DFT results

We ran PET-MAD-S 1.6+D3(BJ) (machine-learned potential) on Li2SSeSiTe2Zn (#1) and found that its Hill-averaged shear modulus GH is 19.31 GPa, its modulus of elasticity (Hill average) is 49.84 GPa, its highest Γ-point phonon frequency of the simulation cell is 477.9 1/cm, its enthalpy of mixing ΔH_mix from the C2 end members Li2ZnSiSe2Te2 and Li2ZnSiS2Te2 is 1.141 meV per atom, its polycrystalline Poisson's ratio ν (Hill average) is 0.290 and its isotropic aggregate VP is 3.977 km/s.

We ran r2SCAN meta-GGA on a La3Ni2Si3(001) slab (#63) (7.6 Å film) and found that its theoretical energy gap is 0.00 eV.

When a neutral Li self-interstitial in Ag3I4Li (#121) (32-atom cell, from the pure elements) is calculated with AM05 (remark: doubtful: it includes the strain energy of another functional's geometry), the E_form is 0.41 eV.

When Te4VZr2 (#12) is calculated with PET-OMat-S (machine-learned potential), the Hill-averaged shear modulus GH is 31.54 GPa, the modulus of elasticity (Hill average) is 79.69 GPa, the polycrystalline Poisson's ratio ν (Hill average) is 0.263, the isotropic aggregate VP is 3.811 km/s, the transverse sound velocity vt of the polycrystalline aggregate is 2.160 km/s and the ΘD (elastic) is 241.1 K.

When a La2RhSe(11-20) slab (#166) (6.2 Å film) is calculated with HSE06 hybrid DFT, the theoretical energy gap is 0.00 eV.

When ordered MoSe1.5Te0.5 (#2) is calculated with rVV10, the formation energy per atom is -0.42 eV/atom.

When Y substituting for Ca in RbCaH3 (Pm-3m) (1 in 8) is calculated with DFT (PBEsol) (remark: doubtful), the net spin magnetic moment per cell is 0.333 μB and the largest single-site spin moment (m_max) is 0.049 μB.

When S replacing Se in Se2TeZn3 (#119) (1 in 10) is calculated with DFT (PBEsol), the theoretical width of the largest electronic gap close to EF is 1.008 eV and the theoretical E_gap (HOMO-LUMO) is 1.008 eV.

We ran LAK on Co2Cu2MgY (#44) (remark: doubtful: it includes the strain energy of another functional's geometry) and found that its enthalpy of mixing ΔH_mix from the F-43m end members MgYCu4 and MgYCo4 is 69.86 meV per atom.

When Mn replacing Nb in NbPt (#123) (1 in 16) is calculated with r2SCAN meta-GGA, the ΔE_sub is 0.59 eV.

When IrPdSi2 (#26) is calculated with PET-MAD-S 1.6 (machine-learned potential), the formation energy per atom is -0.66 eV/atom.

When Al2Co3Nb (#123) is calculated with MACE-MPA-0 (machine-learned potential), the Hill-averaged shear modulus GH is 93.06 GPa, the modulus of elasticity (Hill average) is 239.8 GPa, the elastic constant C11 is 290.4 GPa, the elastic constant C12 is 120.0 GPa, the elastic constant C13 is 144.6 GPa and the elastic constant C33 is 303.4 GPa.

When an Ir4NiRh5(110) slab (#123) (3.8 Å film) is calculated with PBEsol+DMFT, the theoretical energy gap is 0.00 eV.

When Al3As6Ga4Sb (#160) is calculated with HSE06 hybrid DFT, the theoretical width of the largest electronic gap close to EF is 0.733 eV and the theoretical E_gap (HOMO-LUMO) is 0.733 eV.

We ran r2SCAN meta-GGA on an Au5Cu6Mn(001) slab (#71) (5.9 Å film) and found that its surface energy per unit area is 1.27 J m-2.

We ran HSE12 on an Al5As2P2Sb(11-20) slab (#160) (8.0 Å film) (remark: doubtful: it includes the strain energy of another functional's geometry) and found that its surface energy per unit area is 0.76 J m-2.

When a neutral C vacancy (site 4 of 4) in HfTi5C3 (C2/m) (36-atom cell) is calculated with mBEEF, the DOS within ~0.4 eV of EF is 0.692 states/eV per atom.

When a neutral vacancy on the Cu sublattice (8-fold site) in Cu3La2MgZn4 (#115) (30-atom cell) is calculated with OFR2 (remark: doubtful: the cells may differ in a second way, such as a distortion that only some of them made, so their differences needn't come from the stated change), the DOS within ~0.4 eV of EF is 0.703 states/eV per atom.

When a sheet of Mo3S6Se4W2 (#8) (1 layer) is calculated with MACE-MPA-0+D3(BJ) (machine-learned potential), the formation energy per atom is -0.75 eV/atom.

When a sheet of BSe2Ta2 (#166) (3 layers) is calculated with rev-vdW-DF2, the DOS within ~0.2 eV of EF is 0.343 states/eV per atom.

When a neutral vacancy on the Hf sublattice (next to 6 Se) in Hf3S6Se4Zr2 (#156) (45-atom cell, from the pure elements) is calculated with rVV10 (remark: doubtful), the E_form is 6.81 eV.

When Fe replacing vanadium in RhV (#123) (1 in 16) is calculated with SevenNet-l3i5 (machine-learned potential), the ΔE_sub is 0.02 eV.

We ran r2SCAN meta-GGA on a neutral vacancy on the Ga sublattice (site 1 of 6) in As7Ga6In (#160) (42-atom cell) and found that its net spin magnetic moment per cell is 1 μB and its largest single-site spin moment (m_max) is 0.213 μB.

When CuFeI4 (#5) is calculated with r2SCAN+rVV10, the largest single-site spin moment (m_max) is 3.714 μB.